Computed values

Calculations on gas-phase TaH$_2$Cl fragmenting into TaHCl and atomic hydrogen with B2GP-PLYP-D3(BJ)//ωB97X-D3(BJ) (remark: not checked against measurements; a ground state's spin is unsure) yield a bond dissociation energy D_0 of 3.19 eV.
With CCSD(T)//ωB97X-D3(BJ), we obtain for the gas-phase dissociation SiH(NH2)2 → SiH(NH2) + NH2 (remark: not checked against measurements) a bond dissociation energy D_0 of 2.73 eV.
Calculations on the removal of OH from gaseous NiO(OH) to leave NiO with CCSD(T)//ωB97X-D3(BJ) (remark: not checked against measurements) yield a bond dissociation energy D_0 of 3.30 eV.
With B2GP-PLYP-D3(BJ)//ωB97X-D3(BJ), we obtain for the gas-phase dissociation Ta(NtBu)(NMe2)3 → Ta(NtBu)(NMe2)2 + NMe2 (remark: not checked against measurements) a bond dissociation energy D_0 of 4.12 eV.
With ωB97M-V//ωB97X-D3(BJ), we obtain for the gas-phase dissociation RuCp(allyl)(CO) → RuCp(CO) + allyl (remark: not checked against measurements) a bond dissociation energy D_0 of 3.57 eV.
With ωB97M-V//ωB97X-D3(BJ), we obtain for the gas-phase dissociation CF3OCH3 → CF3OCH2 + H (parent molecule: methyl trifluoromethyl ether) (remark: not checked against measurements) a bond dissociation energy D_0 of 4.26 eV.
Calculations on the removal of OH from gaseous BH(OH)$_2$ to leave BH(OH) with r2SCAN-D4//ωB97X-D3(BJ) (remark: not checked against measurements) yield a bond dissociation energy D_0 of 6.13 eV.
With ωB97M-V//ωB97X-D3(BJ), we obtain for gas-phase TaI$_4$ fragmenting into TaI$_3$ and atomic iodine (remark: not checked against measurements; includes a large, rough spin-orbit shift; a ground state's spin is unsure) a bond dissociation energy D_0 of 2.97 eV.
With ωB97M-V//ωB97X-D3(BJ), we obtain for vapor-phase Si(SiCl$_3$) splitting into one silicon atom and SiCl$_3$ (remark: not checked against measurements) a bond dissociation energy D_0 of 2.80 eV.
With B2GP-PLYP-D3(BJ)//ωB97X-D3(BJ), we obtain for the gas-phase dissociation Te(NH2)(NEtMe) → Te(NEtMe) + NH2 (remark: not checked against measurements) a bond dissociation energy D_0 of 2.14 eV.
Calculations on the gas-phase dissociation SiF3(OiPr) → SiF3 + OiPr with ωB97M-V//ωB97X-D3(BJ) (remark: not checked against measurements) yield a bond dissociation energy D_0 of 5.50 eV.
Calculations on the gas-phase dissociation HfF3(OH) → HfF2(OH) + F with ωB97M-V//ωB97X-D3(BJ) (remark: not checked against measurements) yield a bond dissociation energy D_0 of 6.95 eV.
With ωB97M-V//ωB97X-D3(BJ), we obtain for the gas-phase dissociation Ta(O)H(OiPr)2 → TaH(OiPr)2 + O (remark: not checked against measurements; a ground state's spin is unsure) a bond dissociation energy D_0 of 8.35 eV.
With CCSD(T)//ωB97X-D3(BJ), we obtain for the gas-phase dissociation SiH2(OH) → SiH(OH) + H (remark: not checked against measurements) a bond dissociation energy D_0 of 2.34 eV.
With r2SCAN-D4//ωB97X-D3(BJ), we obtain for the gas-phase dissociation AlCl3(OH2) → AlCl2(OH2) + Cl (remark: not checked against measurements) a bond dissociation energy D_0 of 5.14 eV.
Calculations on the gas-phase dissociation HfI(NMe2)2 → HfI(NMe2) + NMe2 with r2SCAN-D4//ωB97X-D3(BJ) (remark: not checked against measurements) yield a bond dissociation energy D_0 of 4.02 eV.
Calculations on the gas-phase dissociation TeMe(SiH3) → TeMe + SiH3 with r2SCAN-D4//ωB97X-D3(BJ) (remark: not checked against measurements) yield a bond dissociation energy D_0 of 2.47 eV.
Calculations on the gas-phase dissociation GeMe3(OCH2CF3) → GeMe2(OCH2CF3) + CH3 with r2SCAN-D4//ωB97X-D3(BJ) (remark: not checked against measurements) yield a bond dissociation energy D_0 of 3.14 eV.
Calculations on the gas-phase dissociation iPr-amd → (CH3)2CHNC(CH3)N + iPr (parent molecule: the neutral radical of the N,N'-diisopropylacetamidinato ligand) with ωB97M-V//ωB97X-D3(BJ) (remark: not checked against measurements) yield a bond dissociation energy D_0 of 3.14 eV.
Calculations on gas-phase MoI$_3$ fragmenting into MoI$_2$ and atomic iodine with PBE0-D3(BJ)//ωB97X-D3(BJ) (remark: not checked against measurements) yield a bond dissociation energy D_0 of 2.61 eV.
Calculations on gas-phase Si$_2$H$_5$Cl fragmenting into Si$_2$H$_5$ and atomic chlorine (parent molecule: chlorodisilane) with B2GP-PLYP-D3(BJ)//ωB97X-D3(BJ) (remark: not checked against measurements) yield a bond dissociation energy D_0 of 4.46 eV.
Calculations on the removal of NH$_2$ from gaseous Y(NH$_2$)$_2$ to leave Y(NH$_2$) with ωB97M-V//ωB97X-D3(BJ) (remark: not checked against measurements) yield a bond dissociation energy D_0 of 3.58 eV.
With PBE0-D3(BJ)//ωB97X-D3(BJ), we obtain for the gas-phase dissociation SbH2Et → SbH2 + C2H5 (remark: not checked against measurements) a bond dissociation energy D_0 of 2.20 eV.
Calculations on the removal of H$_2$O from gaseous W(CO)$_4$(OH$_2$) to leave W(CO)$_4$ with PBE0-D3(BJ)//ωB97X-D3(BJ) (remark: not checked against measurements) yield a bond dissociation energy D_0 of 1.13 eV.
With B2GP-PLYP-D3(BJ)//ωB97X-D3(BJ), we obtain for the removal of OH from gaseous SeO(OH) to leave SeO (remark: not checked against measurements) a bond dissociation energy D_0 of 2.48 eV.
Calculations on the gas-phase dissociation SiF3O → SiF3 + O with r2SCAN-D4//ωB97X-D3(BJ) (remark: not checked against measurements) yield a bond dissociation energy D_0 of 4.93 eV.
Calculations on the gas-phase dissociation Htfac → CF3C(OH)CHCO + CH3 (parent molecule: trifluoroacetylacetone (enol)) with ωB97M-V//ωB97X-D3(BJ) (remark: not checked against measurements) yield a bond dissociation energy D_0 of 3.88 eV.
With r2SCAN-D4//ωB97X-D3(BJ), we obtain for the gas-phase dissociation Ta(tBu)F4 → Ta(tBu)F3 + F (remark: not checked against measurements) a bond dissociation energy D_0 of 6.17 eV.
Calculations on the gas-phase dissociation RhMeCl2 → RhMeCl + Cl with PBE0-D3(BJ)//ωB97X-D3(BJ) (remark: not checked against measurements; a ground state's spin is unsure) yield a bond dissociation energy D_0 of 3.04 eV.
Calculations on the gas-phase dissociation MoF4Cl2 → MoF4Cl + Cl with B2GP-PLYP-D3(BJ)//ωB97X-D3(BJ) (remark: not checked against measurements) yield a bond dissociation energy D_0 of 1.95 eV.
Calculations on the gas-phase dissociation GaCl3(OMe2) → GaCl2(OMe2) + Cl with r2SCAN-D4//ωB97X-D3(BJ) (remark: not checked against measurements) yield a bond dissociation energy D_0 of 4.36 eV.
With PBE0-D3(BJ)//ωB97X-D3(BJ), we obtain for the gas-phase dissociation AlF3(PMe3) → AlF3 + PMe3 (remark: not checked against measurements) a bond dissociation energy D_0 of 1.63 eV.